DFT results

Compound & Symmetry & Case & Theory & Remark & Result \\
\hline
In2AlAs3 & Cc & (010) surface, 19.2 Å film & DFT-PBEsol & - & computed band gap 0.7 eV \\
germanium-III & - & point defect $\mathrm{B_{Ge}}$ (site 1 of 2), 1 in 24 & DFT-PBE & - & lattice constant a 5.938 Å; lattice constant c 7.041 Å; mean distance from the doped site to its 4 nearest neighbours 2.160 Å; change in volume per atom -3.551 % \\
Chevrel-phase Mo6InSe8 & R-3 & Br substituting for Se (3-fold site), 1 in 16 & SevenNet-l3i5 (machine-learned potential) & - & substitution energy -0.1 eV \\
bismuth oxyselenide & I4/mmm, tetragonal & - & DFT-PBE & - & bulk modulus 77 GPa \\
ordered Mg$_{0.4}$Zn$_{0.6}$O & R3m, rhombohedral & neutral point defect $\mathrm{Vac_{Zn}}$ (site 1 of 3), 30-atom cell & DFT-PBE & - & mean outward shift of the defect site's first shell of neighbours 0.245 Å; largest shift of a host atom 0.267 Å \\
HfWO4 & P-1 & (100) surface, 10.0 Å film & DFT-PBE & - & ionization energy 3.5 eV \\
Ca$_{2}$Au$_{2}$Pb(100) slab & P4/mbm, tetragonal & 11.9 Å film & DFT-PBEsol & doubtful & density of states within about 0.2 eV of the Fermi level 0.496 states/eV per atom \\
Ru$_{2}$Pt & Immm, orthorhombic & neutral point defect $\mathrm{Vac_{Pt}}$, 27-atom cell, Ru-rich & DFT-PBEsol & - & formation energy 2.7 eV \\
HfGeO4 & Cmmm & (010) surface, 13.4 Å film & PET-OMAD-S (machine-learned potential) & - & surface energy 1.2 J/m2 \\
Mg3Zn5S8 & Pm & - & hybrid DFT (HSE06) & - & computed band gap 3.8 eV \\
calcium nitride hydride & P-3m1, trigonal & - & DFT-PBE & - & formation energy -0.7 eV/atom \\
Sb4S3Te3 & P1 & - & r²SCAN+D4 & - & computed widest gap near the Fermi level 0.384 eV; computed gap between filled and empty levels 0.384 eV \\